Simulation summary

polar orthorhombic (Pca21) Hf0.5Zr0.5O2 with Se on 3.12% of the anion sites, zero external stress, one Hf16Zr16O62Se2 SQS supercell, one domain, index 1 for the long axis and 3 for the polar axis, pointing along P relative to fluorite / r²SCAN+rVV10 / frozen-ion piezoelectric constant e33 0.55 C m⁻² / ion-relaxation contribution to e33 -2.22 C m⁻² / unrelaxed-ion elastic constant C33 403 GPa
wurtzite ZnO doped with 25% Cd on the cation sites, (0001) thin film under +3% biaxial strain, one quasirandom Zn36Cd12O48 supercell, monodomain state / r²SCAN+rVV10 / frozen-ion piezoelectric constant e33 -0.53 C m⁻² / ion-relaxation contribution to e33 2.56 C m⁻² / unrelaxed-ion elastic constant C33 241 GPa
wurtzite-type AlN with zinc substituted on 16.7% and vanadium on 8.33% of the cation sites, stress-free, Al36Zn8V4N48 SQS supercell, one configuration, monodomain / r²SCAN+rVV10 (remark: the gap is narrow, which makes responses unsure) / frozen-ion piezoelectric constant e33 -0.65 C m⁻² / ion-relaxation contribution to e33 2.03 C m⁻² / unrelaxed-ion elastic constant C33 453 GPa
Ba-doped polar orthorhombic Hf0.75Zr0.25O2 (Pca2₁) with Ba on 3.12% of cation sites and charge-compensating vacancies on 1.56% of O sites, zero external stress, one Hf23Zr8BaO63 SQS supercell, one domain, index 1 for the long axis and 3 for the polar axis, pointing along P relative to fluorite / r²SCAN+rVV10 / frozen-ion piezoelectric constant e33 0.59 C m⁻² / ion-relaxation contribution to e33 -2.08 C m⁻² / unrelaxed-ion elastic constant C33 430 GPa
wurtzite AlN with Sc on 16.7% of the cation sites, stress-free, one quasi-random Al40Sc8N48 cell, single domain / r²SCAN+rVV10 / frozen-ion piezoelectric constant e33 -0.49 C m⁻² / ion-relaxation contribution to e33 2.48 C m⁻² / unrelaxed-ion elastic constant C33 414 GPa
wurtzite-type Al0.67Sc0.33N with magnesium substituted on 4.17% and titanium on 4.17% of the cation sites, stress-free, Al28Sc16Ti2Mg2N48 SQS supercell, one configuration, monodomain / r²SCAN+rVV10 / frozen-ion piezoelectric constant e33 -0.52 C m⁻² / ion-relaxation contribution to e33 3.23 C m⁻² / unrelaxed-ion elastic constant C33 350 GPa
wurtzite Al0.67Sc0.33N doped with 8.33% B on the cation sites, (0001) thin film under 0% biaxial strain, one quasirandom Al28Sc16B4N48 supercell, monodomain state / r²SCAN+rVV10 / frozen-ion piezoelectric constant e33 -0.44 C m⁻² / ion-relaxation contribution to e33 2.59 C m⁻² / unrelaxed-ion elastic constant C33 374 GPa
Sc-doped polar orthorhombic (Pca2_1) Hf0.5Zr0.5O2 with Sc on 6.25% of cation sites, compensating vacancies on 1.56% and uncompensated vacancies on 1.56% of the O sites, zero external stress, one Hf15Zr15Sc2O62 SQS supercell, one domain, index 1 for the long axis and 3 for the polar axis, pointing along P relative to fluorite / r²SCAN+rVV10 / frozen-ion piezoelectric constant e33 0.60 C m⁻² / ion-relaxation contribution to e33 -2.11 C m⁻² / unrelaxed-ion elastic constant C33 429 GPa